First-principles data

trigonal TaV2SiC4 [P3m1], +1% (10-10) biaxial strain by DFT-r2SCAN → average DOS within approximately ±0.2 eV of the Fermi level 0.589 states/eV per atom, energy relative to the unstrained structure 2.800 meV atom⁻¹, average in-plane stress (tensile positive) 3.752 GPa
tetragonal LiAlI4 [I-4], -0.5% (100) biaxial strain by DFT-PBEsol → energy relative to the unstrained structure 0.078 meV atom⁻¹, average in-plane stress (tensile positive) -0.066 GPa
hexagonal LaPd2Ag3 [P6/mmm] by DFT-PBEsol → mean atomic volume 19 Å^3/atom
hexagonal Pd2Ge, shear strain of +1.8% between the [0001] and [11-20] directions by DFT-r2SCAN (remark: without LO-TO splitting) → highest phonon wavenumber at q = 0 (without LO–TO splitting) 239 cm^-1
TiZnAl [P-6m2], on the lattice of TiZnGa by MS2 → calculated VBM–CBM gap 0.0 eV
CsRbZn2Bi2 [P4mm] by MACE-MPA-0 (machine-learned potential) → B0 15 GPa
SnGeSSe [R3m], +1.5% biaxial strain in the (0001) plane by PBEsol on HSE06 bands with spin–orbit coupling → directionally averaged electron mobility at 300 K 264.7 cm²/(V s), average electron mobility μe parallel to the strain plane at 300 K 242.8 cm²/(V s), out-of-plane electron mobility at 300 K under in-plane strain 308.5 cm²/(V s), Tr(μh)/3 at T = 300 K 355.3 cm²/(V s), mean in-plane hole mobility at 300 K (plane of strain) 292.4 cm²/(V s), out-of-plane hole mobility at 300 K (normal to the strain plane) 481.2 cm²/(V s)
tetragonal Sc2MoSi5 [I4mm] by r²SCAN+rVV10 → heat of formation -0.2 eV/atom
trigonal CaMg2S3 [P-3m1] by DFT-r2SCAN → mean atomic volume 19 Å^3/atom
triclinic BaAu2HfSe3S [P1] by DFT-PBEsol → B0 31 GPa
rhombohedral InAl3Sb2As2 [R3m] by HSEsol → mean atomic volume 27 Å^3/atom
monoclinic Cs3LaSc2S6 [Cm] by WC (remark: doubtful) → electron effective mass m* 0.66 m_0